DFT results

## CrSbS3 (Pnma)
Boltzmann equation in r²SCAN+rVV10 results
remark: without scattering by spins
highest-to-lowest directional ratio of lattice thermal conductivity κ_l at room temperature obtained by solving the BTE with r2SCAN force constants: 4.89
κ_lat along the lowest-conductivity axis (T = 300 K, BTE, r²SCAN): 1.57 W m⁻¹ K⁻¹
direction-averaged lattice thermal conductivity κ_L at room temperature from dispersion-corrected r2SCAN: 3.75 W m⁻¹ K⁻¹

## SrLaTa2O3N3 (P1)
Boltzmann equation in r²SCAN results
off-diagonal fraction κ_OD/κ_L at room temperature (BTE, r2SCAN): 25.69 %
highest-to-lowest directional ratio of lattice thermal conductivity κ_l at room temperature obtained by solving the BTE with r2SCAN force constants: 1.24
κ_lat along the lowest-conductivity axis (T = 300 K, BTE, r²SCAN): 2.39 W m⁻¹ K⁻¹
mean relative spectral width of the phonon modes at room temperature from Boltzmann transport theory at the r²SCAN level: 2.86 %
r²SCAN-calculated mean κ_ph at room temperature: 2.71 W m⁻¹ K⁻¹

## Y2TeSe2 (Immm), temperature: 600, carriers: holes, doping: 19
r2SCAN meta-GGA results
p-type power factor anisotropy at 600 K (AMSET, best-axis peak over worst-axis value at the same doping): 3.6
p-type zT_max at 600 K for an assumed κ_lat: 0.32
hole deformation potential: 1.9 eV
ε_∞ used in AMSET: 6.8

## Ca3SnSe4 (R-3m)
r2SCAN meta-GGA results
bulk modulus B_0: 52 GPa

## InGeS3 (P-31m)
r²SCAN+rVV10 results
largest eigenvalue of κ_lat (r2SCAN, phonon BTE, T = 300 K): 7.15 W m⁻¹ K⁻¹

## Th3Pt (Pnma)
r2SCAN meta-GGA results
density ρ: 12.66 g/cm³
energy relative to the most stable decomposition products: 47 meV per atom
cohesive energy: 6.48 eV/atom
total density of states (TDOS) at E_F: 1.22 per eV per atom

## ordered Ba0.2Sr0.8O (31-2) surface (C2/m)
r2SCAN meta-GGA results
ionization potential: 3.6 eV

## Sr4GaSi3 (Pmm2)
DFT (PBEsol) results
bulk modulus B_0: 43 GPa

## ordered Ga0.5Al0.5Sb (I-42d)
r²SCAN+rVV10 results
volume per atom: 29 A^3/atom

## Sc2SeS2 (P-3m1)
HSE06+D3 results
volume per atom: 20 A^3/atom

## TiZnAl2 (P4/mmm), (111) surface
r²SCAN+rVV10 results
surface energy γ: 1.8 J m-2

## Pd4Cu3Al2 (118) surface (I4/mmm)
DFT (PBEsol) results
surface energy γ: 1.8 J m-2

## Hf2Zr2C3O (R-3m)
r2SCAN meta-GGA results
density ρ: 9.76 g/cm³
energy relative to the most stable decomposition products: 36 meV per atom
total density of states (TDOS) at E_F: 0.29 per eV per atom

## Mg3Se2S (Cc)
r2SCAN meta-GGA results
r2SCAN-BTE κ_l ∥ a at room temperature: 13.73 W m⁻¹ K⁻¹
phonon thermal conductivity along b at room temperature from r²SCAN Boltzmann transport calculations: 11.61 W m⁻¹ K⁻¹
c-axis κ_lat at room temperature from first-principles Boltzmann transport (r²SCAN): 13.63 W m⁻¹ K⁻¹
cutoff MFP giving half of the total lattice thermal conductivity at room temperature by the BTE with the r2SCAN meta-GGA: 136.9 nm
average lattice thermal conductivity κ_L at room temperature without isotope scattering (Boltzmann transport equation, r2SCAN): 13.47 W m⁻¹ K⁻¹
relative weight of four-phonon processes in the scattering of heat-conducting phonons at room temperature (r2SCAN Boltzmann transport): 9.7 %

## Sr2Pd2Sn (Fdd2)
r2SCAN meta-GGA results
volume per atom: 26 A^3/atom

## SnV2O6 (P4_2/mnm)
r2SCAN meta-GGA results
enthalpy of formation: -2.3 eV/atom